## (11-20) Sc2SbS surface (R3m), thickness t = 3.7 Å
mBEEF results
remark: doubtful: it includes the strain energy of another functional's geometry
surface energy: 0.73 J/m2

## Hf-Rh-Au compound Hf2RhAu3 (P4mm), (110)-oriented surface, thickness t = 9.8 Å
PBEsol results
surface energy: 1.54 J/m2

## Pd-Au-Sn compound Pd2AuSn4 (R-3m), (10-11)-oriented surface, thickness t = 7.5 Å
PBEsol results
surface energy: 0.76 J/m2

## V-W-Mo compound V7W2Mo2 (C2/m), (100)-oriented surface, thickness t = 5.4 Å
PBEsol results
surface energy: 3.47 J/m2

## Hf2S3 (C2/m), (010) surface, 15.9 Å film
WC results
remark: doubtful: it includes the strain energy of another functional's geometry
surface energy: 0.79 J/m2

## Co2Ni3As2 (cobalt nickel arsenide) (Ibam), (010)-oriented surface, thickness t = 11.0 Å
PBEsol results
surface energy: 2.33 J/m2

## (001) MgB2C2 surface (Pnnm), thickness t = 9.7 Å
HSE06 results
surface energy: 2.68 J/m2

## Sr-Au-Sn compound Sr3Au2Sn (P4/mmm), (110)-oriented surface, thickness t = 5.4 Å
HSE06 results
remark: doubtful: it includes the strain energy of another functional's geometry
surface energy: 0.49 J/m2

## Ta-Mo compound TaMo (P4/nmm), (100)-oriented surface, thickness t = 9.6 Å
HSE06 results
remark: doubtful: it includes the strain energy of another functional's geometry
surface energy: 3.58 J/m2

## (11-20) WTi2SiC4 surface (P3m1), thickness t = 6.5 Å
LDA results
remark: doubtful: it includes the strain energy of another functional's geometry
surface energy: 2.30 J/m2

## Sc-Zr compound ScZr7 (Immm), (100)-oriented surface, thickness t = 7.8 Å
PBEsol results
surface energy: 1.90 J/m2

## Na2TlAs (sodium thallium arsenide) (P21/m), (010)-oriented surface, thickness t = 6.8 Å
optPBE-vdW results
remark: doubtful: it includes the strain energy of another functional's geometry
surface energy: 0.42 J/m2

## TaNb4Si3 (tantalum niobium silicide) (I4/mcm), (100)-oriented surface, thickness t = 10.0 Å
PBEsol results
surface energy: 2.81 J/m2

## (100) Ti2BN surface (Cmcm), thickness t = 7.8 Å
PBEsol results
surface energy: 3.20 J/m2

## W-Mn-Al compound WMn2Al (Fm-3m), (110)-oriented surface, thickness t = 8.3 Å
LDA results
remark: doubtful: it includes the strain energy of another functional's geometry
surface energy: 3.26 J/m2

## Sc-Rh-Ga compound Sc2RhGa3 (P63/mmc), (10-10)-oriented surface, thickness t = 4.5 Å
r2SCAN+rVV10 results
surface energy: 1.55 J/m2